First-principles data

| crystal | case | theory | remark | shortest bond from adsorbate F to surface Hf [Å] | shortest bond from adsorbate Si to surface O [Å] | shortest hydrogen bond (O-H···F, from the surface's H to the acceptor) [Å] | largest change in Si-F bond length on adsorption [Å] |
|---|---|---|---|---|---|---|---|
| SiF2 adsorbed on amorphous HfO2 with 6.7 OH per nm² | coverage 0.84 per nm², intact | r²SCAN+rVV10 | one small patch, and a learned potential made the glass | 2.45 | 1.79 | 1.88 | 0.124 |